Calculated properties

r2SCAN gives an O atom (bonded to 2 In, 1 Ga and 1 Zn; 3.09 Å from the defect) at an O vacancy with one H 3.9 Å away (charge -1; as H on metal; the missing O was bonded to 2 In and 1 Ga; the metals nearest to the vacant site are In at 1.6 Å, In at 2.0 Å, In at 2.9 Å, In at 3.5 Å and Ga at 3.5 Å) in amorphous InGaZnO4 with a low mass density of 5.24 g cm⁻³ (remark: not checked against measurements; a learned potential made the glass; metals trap two of the electrons, and in HSE06 such forms are almost never as stable as charge +1; without the cell's charged background, about 0.2 eV higher per unit of positive charge; with the core hole its sign may differ) an O 1s BE shift (initial state only) vs. mean O BE of the defect-free film of 0.31 eV and an initial-state O 1s core-level binding energy shift relative to the same atom in the defect-free structure of -0.17 eV.

HISS gives an N vacancy with added F near the interface of Si3N4 on the polar faces of GaN (1.5 Å into the amorphous Si3N4 from interface 1, the Ga face, (0001), of GaN against Si3N4) (remark: one site in one model; the defect moves or rebonds away from this site; not checked against measurements) a passivation energy referenced to molecular F2 (negative = exothermic, EF at mid-gap of GaN) of -4.31 eV and an energy of passivation by HF with release of 1/2 H2 (exothermic if negative), Fermi level at mid-gap of GaN of -1.27 eV.

LAK with a full core hole on r²SCAN geometries gives an O atom (of a hydroxyl; neighbours In at 2.25 Å (which has 6 O), In at 2.29 Å (6 O), In at 2.30 Å (6 O); H at 0.983 Å; 0.98 Å from the defect) at interstitial H (charge +1; as a hydroxyl; nearest metals Zn at 2.4 Å, In at 2.5 Å, In at 2.6 Å, In at 2.7 Å and Zn at 2.8 Å) in amorphous oxide of In and Zn in the atomic ratio 2:1 (1 eV broadening, energy scale calibrated to ZnO's measured peak) (remark: such values missed their lab check; a learned potential made the glass) an E_onset (O K-edge, σ = 0.25 Mb) of 533.65 eV, a center of gravity of the O K-edge absorption from 528 to 548 eV of 538.96 eV, a 1st peak energy in O K-XANES (of 3 peaks) of 535.5 eV, an energy of the 2nd of 3 maxima in the oxygen K-edge X-ray absorption spectrum of 537.3 eV and an E_peak (O K-edge absorption, peak 3 of 3) of 544.7 eV.

LAK ΔSCF on r²SCAN geometries gives an O atom (of a hydroxyl; neighbours In at 2.14 Å (which has 6 O), In at 2.24 Å (6 O); H at 0.982 Å; 0.98 Å from the defect) at interstitial H (charge -1; as a hydroxyl; nearest metals In at 2.6 Å, In at 2.6 Å, In at 2.7 Å, In at 2.7 Å and In at 3.1 Å) in amorphous oxide of In and Ga in the atomic ratio 3:1 (remark: a learned potential made the glass; metals trap two of the electrons, and in HSE06 such forms are almost never as stable as charge +1; includes a lasting rearrangement of the glass; without the cell's charged background, about 0.2 eV higher per unit of positive charge) an O 1s BE shift vs. mean O BE of the defect-free film of 1.22 eV.

harmonic transition-state theory on RPBE//rev-vdW-DF2 gives the reaction Sc(N(CH3)2)3* → Sc(CH3NCH2)(N(CH3)2)2* + H* on Al/Sc-terminated Al3Sc(111) precovered with 3.4 N(CH3)2 per nm² (2.03 nm² cell) (remark: the layer rearranges into a higher form than its reference, and a lower one may exist; an adsorbed state may be short-lived; the surface itself rearranges; may be too fast, as any rise to the separated fragments isn't counted; the reactant is unbound in this method, so this means little) a log10 of the rate constant of the forward reaction in s⁻¹ at 200 °C of 5.2, a log10 of the rate constant of the forward reaction in s⁻¹ at 300 °C of 6.4 and a log10 of the rate constant of the forward reaction in s⁻¹ at 400 °C of 7.3.

r²SCAN on HSE06 geometries gives a pair made of substitutional titanium on the aluminum site and substitutional silicon on the aluminum site in aluminum nitride (AlN) (charge -1, spin 3/2, about C1 symmetry, nucleus: Ti with 4 N at 2.07 to 2.24 Å, part of the defect and with the most spin) (remark: not checked against measurements) a CQ(⁴⁷Ti) of 25.4 MHz.

LAK on r²SCAN geometries gives an O atom (bonded to 3 In and 1 Ga; 3.77 Å from the defect) at an O vacancy holding one H (charge +1; as H on metal; the missing O was bonded to 2 In and 2 Ga; nearest metals Ga at 1.6 Å, In at 2.2 Å, In at 2.3 Å, Ga at 2.6 Å and Ga at 3.6 Å) in amorphous oxide of In and Ga in the atomic ratio 1:1 (remark: such values missed their lab check; a learned potential made the glass) a ¹⁷O quadrupolar coupling constant C_Q of -3.22 MHz.

r2SCAN predicts that an O vacancy holding one H in amorphous Sn-Zn oxide (Sn:Zn = 2:1) (remark: a learned potential made the glass; not checked against measurements; leaves out levels buried in the valence band; some of its traps are shallow in r2SCAN, and may ionise in a larger cell) has a std. dev. over sites of the occupied defect KS level, charge -1 of 0.44 eV.